DFT results

formula	system	functional	remark	200 °C forward rate constant per site at unit coverages, log10(k/s⁻¹)	300 °C forward rate constant per site at unit coverages, log10(k/s⁻¹)	400 °C forward rate constant per site at unit coverages, log10(k/s⁻¹)
reaction Ru(acac)3* + O* → Ru(CH3C(O)CHC(CH2)O)(acac)2* + OH* on Ru(10-15) precovered with 5.9 O per nm²	1.69 nm² cell, acac: acetylacetonate	harmonic transition-state theory on optB88-vdW//rev-vdW-DF2	the same calculation in rev-vdW-DF2 missed its lab check on clean surfaces' barriers; the layer rearranges into a higher form than its reference, and a lower one may exist; the search may have missed a lower arrangement of the layer; may be too fast, as any rise to the separated fragments isn't counted	1.3	3.3	4.7